r²SCAN gives interstitial H in amorphous Ga-Zn oxide (Ga:Zn = 2:1) (mean over sites, Fermi level at the conduction band minimum, against ½H2) (remark: a learned potential made the glass; not checked against measurements) a defect formation energy E^f[X^q] for q = +1 of -0.31 eV, a defect formation energy E^f[X^q] for q = -1 of 0.49 eV and a ΔEf for q = -1, considering only hydridic H for q = -1 of 0.69 eV.